Computed values

Calculations on Na6Cu3Ti2SnO12 (C2/m) with derived from displacements and Berry phases for the dielectric response (r²SCAN) yield a frequency of the softest polar mode of 121 cm^-1. Calculations on lithium vanadium disulfide (P31m, no. 157) with r²SCAN+rVV10 yield a shear modulus of 46 GPa and an elastic modulus (E) of 113 GPa. Calculations on PbPoTe (Fmmm, no. 69) with r²SCAN+rVV10 yield a cell volume per atom of 34.3 Å^3/atom. With r²SCAN+U, we obtain for BeMoO4 (I-4) a cell volume per atom of 19.0 Å^3/atom. Calculations on KCaWReO8 (P2/c, no. 13) with an optimally tuned hybrid with spin-orbit coupling yield a calculated energy band gap of 5.70 eV. With r²SCAN+U, we obtain for cupric oxide (P2/m, no. 10) (temperature: 300) a four-phonon scattering fraction for heat-carrying modes at 300 K from the Boltzmann transport equation with r2SCAN+U of 5.9 % and a Λ50 (r2SCAN+U phonon BTE, 300 K) of 65.8 nm. Calculations on Ge3Ir2Te3 (R-3, no. 148) (temperature: 300, bands: hse06, carriers: holes, doping: 19) with AMSET without the carriers' screening of phonons (r²SCAN's bands fitted to HSE06's, with spin-orbit coupling) yield a hole mobility at 300 K (AMSET) of 1069 cm²/Vs, a hole mobility μh at 300 K along the second-highest-mobility axis (AMSET) of 1027 cm²/Vs, a ratio of POP to total scattering rate for holes in the pristine crystal at T = 300 K of 99 %, a Fröhlich scattering rate for holes in the pristine material at 300 K of 11.4 per ps, an AMSET carrier mobility at a p-type doping level of 10¹⁹ cm⁻³ and T = 300 K of 519 cm²/Vs and a p-type conductivity at p = 10¹⁹ cm⁻³ and 300 K (AMSET) of 831 S/cm. Calculations on ZrTaC2 (R-3m, no. 166) with Meep, on r²SCAN yield a polarization extinction ratio (PER) of the wire grid at 248 nm of 37.9 dB and a wire-grid transmittance T at λ = 248 nm of 43 %.